Simulation summary

- Pt$_2$S$_3$Tl [P$\bar{3}$m1]: r2SCAN avg. Bader charge (Tl) 0.63 e, avg. Bader charge (Pt) 0.27 e, avg. Bader charge (S) -0.39 e
- CSbSc$_4$Sn [Cmcm]: r2SCAN avg. Bader charge (Sc) 1.54 e, avg. Bader charge (Sn) -2.01 e, avg. Bader charge (C) -2.29 e, avg. Bader charge (Sb) -1.87 e
- BaLaInO4 [Pca21]: r2SCAN avg. Bader charge (Ba) 1.54 e, avg. Bader charge (La) 2.09 e, avg. Bader charge (In) 1.91 e, avg. Bader charge (O) -1.38 e
- Ti5WZn4 [P4/mmm]: r2SCAN avg. Bader charge (Ti) 1.13 e, avg. Bader charge (W) -1.40 e, avg. Bader charge (Zn) -1.06 e
- Ta6Mo [R-3m]: r2SCAN avg. Bader charge (Ta) 0.11 e, avg. Bader charge (Mo) -0.63 e
- BTe$_5$Y$_6$ [C2/m]: r2SCAN+rVV10 avg. Bader charge (Y) 1.66 e, avg. Bader charge (B) -2.62 e, avg. Bader charge (Te) -1.47 e
- HoIn [Pm$\bar{3}$m]: r2SCAN avg. Bader charge (Ho) 1.27 e, avg. Bader charge (In) -1.27 e
- AlVZr [Amm2]: r2SCAN avg. Bader charge (Zr) 1.07 e, avg. Bader charge (V) -0.35 e, avg. Bader charge (Al) -0.72 e
- Ba$_3$Pt$_2$Sb$_3$ [Cmcm]: r2SCAN+rVV10 avg. Bader charge (Ba) 1.30 e, avg. Bader charge (Pt) -1.11 e, avg. Bader charge (Sb) -0.56 e
- Al$_2$Ti$_4$Zn$_3$ [C2/m]: r2SCAN avg. Bader charge (Ti) 0.86 e, avg. Bader charge (Zn) -0.94 e, avg. Bader charge (Al) -0.31 e
- Au$_3$RuY$_4$ [P4/mmm]: r2SCAN avg. Bader charge (Y) 1.67 e, avg. Bader charge (Ru) -1.74 e, avg. Bader charge (Au) -1.65 e
- Y7Pd2S2 [Imm2]: r2SCAN avg. Bader charge (Y) 1.33 e, avg. Bader charge (Pd) -2.79 e, avg. Bader charge (S) -1.69 e
- Cu$_2$Hf$_4$S [C2/m]: r2SCAN avg. Bader charge (Hf) 1.25 e, avg. Bader charge (Cu) -1.60 e, avg. Bader charge (S) -1.82 e
- B$_3$Br$_5$C$_6$La$_9$ [Pmmn]: r2SCAN avg. Bader charge (La) 1.57 e, avg. Bader charge (B) 1.21 e, avg. Bader charge (C) -2.27 e, avg. Bader charge (Br) -0.82 e
- CuLa$_8$Zn$_2$ [C2/m]: r2SCAN avg. Bader charge (La) 0.60 e, avg. Bader charge (Cu) -1.63 e, avg. Bader charge (Zn) -1.57 e
- Ruddlesden-Popper Ba$_2$S$_4$Zr: r2SCAN+rVV10 avg. Bader charge (Ba) 1.53 e, avg. Bader charge (Zr) 2.20 e, avg. Bader charge (S) -1.31 e
- Rb2Eu(CO3)2 [R-3m]: r2SCAN avg. Bader charge (Rb) 0.87 e, avg. Bader charge (Eu) 1.68 e, avg. Bader charge (C) 2.34 e, avg. Bader charge (O) -1.35 e
- magnesium niobate [C2/m]: r2SCAN avg. Bader charge (Mg) 1.79 e, avg. Bader charge (Nb) 2.82 e, avg. Bader charge (O) -1.24 e
- Ba$_3$Bi$_6$CaSe$_{13}$ [P2$_1$/m]: r2SCAN+rVV10 avg. Bader charge (Ba) 1.46 e, avg. Bader charge (Ca) 1.50 e, avg. Bader charge (Bi) 1.13 e, avg. Bader charge (Se) -0.98 e
- Ag$_2$ZnZr [P4mm]: r2SCAN avg. Bader charge (Zr) 1.14 e, avg. Bader charge (Ag) -0.39 e, avg. Bader charge (Zn) -0.36 e
- C$_{11}$H$_{11}$F$_3$N$_2$O$_3$S [P$\bar{1}$]: r2SCAN+rVV10 avg. Bader charge (C) 0.41 e, avg. Bader charge (H) 0.06 e, avg. Bader charge (O) -1.31 e, avg. Bader charge (N) -1.30 e, avg. Bader charge (S) 3.34 e, avg. Bader charge (F) -0.67 e
- MnAl3 [I4/mmm]: r2SCAN avg. Bader charge (Mn) -0.80 e, avg. Bader charge (Al) 0.27 e
- NbVGeC [P-3m1]: r2SCAN avg. Bader charge (Nb) 1.36 e, avg. Bader charge (V) 1.28 e, avg. Bader charge (Ge) -0.83 e, avg. Bader charge (C) -1.81 e
- nitratine (sodium nitrate) [R$\bar{3}$c]: r2SCAN avg. Bader charge (Na) 0.90 e, avg. Bader charge (N) 0.91 e, avg. Bader charge (O) -0.60 e